PBEsol (partly with r²SCAN force constants) + T-matrix and Boltzmann transport predicts that an Ir atom occupying a Ge lattice site in zinc-blende GeSi (ordered cell, charge-neutral, 1 unpaired e⁻, nd = 1e20 cm⁻³, at 300 K, within the RTA) (remark: the same calculation in r2SCAN missed its lab check; leaves out scattering by the defect's spin or reorientation; from a small supercell, whose images affect the defect strongly; the real, disordered material conducts heat much less well) has a phonon frequency (below which 50% of the heat is carried) of 1.3 THz and a phonon mean free path (below which 50% of the heat is carried) of 230 nm.
r²SCAN + T-matrix and Boltzmann transport predicts that interstitial Pt in wurtzite AlN [P63mc] (neutral, 1e20 defects/cm³, 300 K, relaxation-time approximation) (remark: this method missed its lab check) has a phonon frequency (below which 50% of the heat is carried) of 6.9 THz and a phonon mean free path (below which 50% of the heat is carried) of 33 nm.
PBEsol (partly with r²SCAN force constants) + T-matrix and Boltzmann transport predicts that a Cd atom occupying a C lattice site in 4H-silicon carbide [P6_3mc] (4H, C(h) site, neutral charge state, 2 unpaired electrons, defect concentration 1×10²⁰ cm⁻³, T = 300 K, RTA) (remark: the same calculation in r2SCAN missed its lab check; leaves out scattering by the defect's spin or reorientation; from a small supercell, whose images affect the defect strongly) has a phonon frequency (below which 50% of the heat is carried) of 4.1 THz and a phonon mean free path (below which 50% of the heat is carried) of 200 nm.
r²SCAN + T-matrix and Boltzmann transport gives the Fe interstitial in germanium (RTA at 300 K, 1×10^20 uncharged defects per cm³, each with 2 unpaired electrons) (remark: this method missed its lab check; leaves out scattering by the defect's spin or reorientation; sensitive to a small gap between the defect's levels) a phonon frequency (below which 50% of the heat is carried) of 1.1 THz and a phonon mean free path (below which 50% of the heat is carried) of 660 nm.
HSE06 (partly with r²SCAN force constants) + T-matrix and Boltzmann transport predicts that P on O's site in α-Ga2O3 [R-3c] (charge +5, P relaxed off the site, like an interstitial beside a vacancy, no free-carrier scattering, 1e20 defects/cm³, 300 K, relaxation-time approximation) (remark: the same calculation in r2SCAN missed its lab check on dopants that give free carriers; the defect's scattering is probably a little low) has a phonon frequency (below which 50% of the heat is carried) of 2.1 THz and a phonon mean free path (below which 50% of the heat is carried) of 40 nm.
r²SCAN + T-matrix and Boltzmann transport predicts that the Co interstitial in cubic boron arsenide (RTA at 300 K, q = +1, S = 2/2, n_def = 1×10²⁰ cm⁻³, without phonon–carrier scattering) (remark: this method missed its lab check on dopants that give free carriers; leaves out scattering by the defect's spin or reorientation) has a phonon frequency (below which 50% of the heat is carried) of 2.6 THz and a phonon mean free path (below which 50% of the heat is carried) of 440 nm.
PBEsol (partly with r²SCAN force constants) + T-matrix and Boltzmann transport predicts that interstitial Fe in AlSb [F-43m] (charge +1, 3 unpaired electrons, no free-carrier scattering, 1e20 defects/cm³, 300 K, relaxation-time approximation) (remark: the same calculation in r2SCAN missed its lab check on dopants that give free carriers; the defect's scattering is probably a little low; leaves out scattering by the defect's spin or reorientation; sensitive to a small gap between the defect's levels) has a phonon frequency (below which 50% of the heat is carried) of 1.1 THz and a phonon mean free path (below which 50% of the heat is carried) of 440 nm.
HSE06 (partly with r²SCAN force constants) + T-matrix and Boltzmann transport gives a Zn atom occupying an In lattice site in bixbyite indium oxide (site In (C2), q = +3, 2 unpaired electrons, free-carrier scattering off, N_def = 1×10²⁰/cm³, T = 300 K, relaxation-time approximation) (remark: the same calculation in r2SCAN missed its lab check on dopants that give free carriers; the defect's scattering is probably a little low; leaves out scattering by the defect's spin or reorientation; rough, as an atom is too loosely held to be harmonic) a phonon frequency (below which 50% of the heat is carried) of 1.2 THz and a phonon mean free path (below which 50% of the heat is carried) of 130 nm.
HSE06 (partly with r²SCAN force constants) + T-matrix and Boltzmann transport gives the Fe interstitial in rutile tin dioxide [P4_2/mnm] (RTA at 300 K, q = +2, S = 4/2, n_def = 1×10²⁰ cm⁻³, without phonon–carrier scattering) (remark: the same calculation in r2SCAN missed its lab check on dopants that give free carriers; the defect's scattering is probably a little low; leaves out scattering by the defect's spin or reorientation) a phonon frequency (below which 50% of the heat is carried) of 2.3 THz and a phonon mean free path (below which 50% of the heat is carried) of 100 nm.
r²SCAN + T-matrix and Boltzmann transport gives Rh on a lattice site in silicon (BTE-RTA, T = 300 K, q = -1, n_def = 1e20 cm⁻³, carrier-phonon scattering not included) (remark: this method missed its lab check on dopants that give free carriers; rough, as its electronic state depends on the k-points; its structure depends on the supercell's size) a phonon frequency (below which 50% of the heat is carried) of 3.6 THz and a phonon mean free path (below which 50% of the heat is carried) of 63 nm.
HSE06 (partly with r²SCAN force constants) + T-matrix and Boltzmann transport predicts that the Co interstitial in α-alumina [R-3c] (RTA at 300 K, q = +1, S = 2/2, n_def = 1×10²⁰ cm⁻³, without phonon–carrier scattering) (remark: the same calculation in r2SCAN missed its lab check on dopants that give free carriers; the defect's scattering is probably a little low; leaves out scattering by the defect's spin or reorientation) has a phonon frequency (below which 50% of the heat is carried) of 3.9 THz and a phonon mean free path (below which 50% of the heat is carried) of 55 nm.
PBEsol (partly with r²SCAN force constants) + T-matrix and Boltzmann transport gives a Br atom occupying an As lattice site in indium arsenide (BTE-RTA, T = 300 K, q = +2, n_def = 1e20 cm⁻³, carrier-phonon scattering not included) (remark: the same calculation in r2SCAN missed its lab check on dopants that give free carriers; the defect's scattering is probably a little low; the host's gap nearly or wholly closes in this functional) a phonon frequency (below which 50% of the heat is carried) of 0.81 THz and a phonon mean free path (below which 50% of the heat is carried) of 340 nm.
PBEsol (partly with r²SCAN force constants) + T-matrix and Boltzmann transport gives interstitial P in zinc-blende GaAs [F-43m] (charge -1, no free-carrier scattering, 1e20 defects/cm³, 300 K, relaxation-time approximation) (remark: the same calculation in r2SCAN missed its lab check on dopants that give free carriers; the defect's scattering is probably a little low; from a small supercell, whose images affect the defect strongly) a phonon frequency (below which 50% of the heat is carried) of 1.2 THz and a phonon mean free path (below which 50% of the heat is carried) of 80 nm.
r²SCAN + T-matrix and Boltzmann transport predicts that a B atom occupying a P lattice site in indium phosphide (RTA at 300 K, 1×10^20 uncharged defects per cm³, each with 2 unpaired electrons) (remark: this method missed its lab check; leaves out scattering by the defect's spin or reorientation; rough, as its electronic state depends on the k-points; sensitive to a small gap between the defect's levels) has a phonon frequency (below which 50% of the heat is carried) of 1.3 THz and a phonon mean free path (below which 50% of the heat is carried) of 280 nm.
r²SCAN + T-matrix and Boltzmann transport predicts that B on O's site in wurtzite ZnO [P63mc] (charge +3, B relaxed off the site, like an interstitial beside a vacancy, no free-carrier scattering, 1e20 defects/cm³, 300 K, relaxation-time approximation) (remark: this method missed its lab check on dopants that give free carriers; the defect's scattering is probably a little low) has a phonon frequency (below which 50% of the heat is carried) of 1.7 THz and a phonon mean free path (below which 50% of the heat is carried) of 46 nm.
r²SCAN + T-matrix and Boltzmann transport predicts that a C atom occupying a Te lattice site in zinc telluride (BTE-RTA, T = 300 K, q = -2, n_def = 1e20 cm⁻³, carrier-phonon scattering not included) (remark: this method missed its lab check on dopants that give free carriers; the defect's scattering is probably a little low) has a phonon frequency (below which 50% of the heat is carried) of 0.90 THz and a phonon mean free path (below which 50% of the heat is carried) of 380 nm.